N occupying the oxygen site in amorphous 5:1:6 In-Ga-Zn oxide (replacing O that was bonded to Zn at 1.91, 1.93, 1.94 and 1.98 Å, Fermi energy at the conduction band edge, with respect to ½N<sub>2</sub> and ½O<sub>2</sub>) was studied in DFT (r2SCAN) (remark: a learned potential made the glass; not checked against measurements, and a related check on crystals missed; one site in one model; the holes would rather be in the valence band), where its E<sub>form</sub>, charge state +1 equals 5.95 eV. Cl interstitial in amorphous In-Ga-Zn-O (In:Ga:Zn = 1:2:1) (site where the -1 charge state is a chloride anion, Cl coordinated to one Zn at 2.31 Å and two In at 2.96 and 2.99 Å, E<sub>F</sub> at the conduction band edge, with respect to 1/2 Cl<sub>2</sub>) was studied in HSE06 (relaxed in HSE06) (remark: a learned potential made the glass; not checked against measurements; one site in one model), where its E<sub>form</sub>, charge state -1 equals -1.71 eV. Within HISS, H at an interstitial site near the interface between HfO<sub>2</sub>/SiO<sub>2</sub> and strained Si<sub>0.75</sub>Ge<sub>0.25</sub>(001) (in-plane lattice parameter of Si) (1.6 Å into the amorphous SiO2 from interface 4, the lower (001) face of Si0.75Ge0.25 against SiO2, bonded to 1 O at charge +1, bonded to 1 Si at charge -1, Fermi level at the VBM of Si0.75Ge0.25, against H2 molecules) (remark: one site in one model; probably a metastable form; not checked against measurements) is found to have an E<sub>form</sub>(q = -1) of 2.10 eV. an O vacancy near the interface of amorphous Al2O3 on amorphous InGa3Zn2O8 (1.1 Å into the amorphous InGa3Zn2O8 from interface 1, at a site bonded to 2 Ga + 1 In, Fermi level at the VBM of amorphous InGa3Zn2O8, against O2 molecules) was studied in hybrid DFT (HSE06) (remark: one site in one model; not checked against measurements), where its E<sub>form</sub>(q = 0) equals 4.10 eV. the CH<sub>3</sub>CH adsorbate on a Sc/Si-terminated ScSi(010) slab (bulk axes c < a < b) was studied in optB88-vdW//rev-vdW-DF2 (remark: the same calculation in rev-vdW-DF2 missed its lab check), where its formation energy relative to CH<sub>4</sub>(g) and H<sub>2</sub>(g) equals 1.88 eV. Within r²SCAN+rVV10//rev-vdW-DF2, BHN(C(CH<sub>3</sub>)(NCH<sub>3</sub>))(CH<sub>3</sub>)(ads) on Ru(10-15) (remark: the same calculation in rev-vdW-DF2 missed its lab check; a bond is so stretched that an adsorbate may be little more than its pieces) is found to have a formation energy (gas-phase reference states: BH<sub>3</sub>, NH<sub>3</sub>, CH<sub>4</sub>, H<sub>2</sub>) of 0.05 eV. Within r²SCAN+rVV10//rev-vdW-DF2, CCCCC/IrSi(011), Si-terminated, axes b < a < c (remark: the same calculation in rev-vdW-DF2 missed its lab check) is found to have a formation energy relative to CH<sub>4</sub>(g) and H<sub>2</sub>(g) of 10.96 eV. Within RPBE//rev-vdW-DF2, SiHF<sub>2</sub> bound to the silicon-terminated (10-11) face of hexagonal-phase MoSi<sub>2</sub> (remark: the same calculation in rev-vdW-DF2 missed its lab check; the surface itself rearranges; a pose with a barely broken bond is lower; some starts fell apart, so it may be short-lived) is found to have a ΔE<sub>form</sub> with HF, SiH<sub>4</sub> and H<sub>2</sub> gases as the energy reference of -2.09 eV.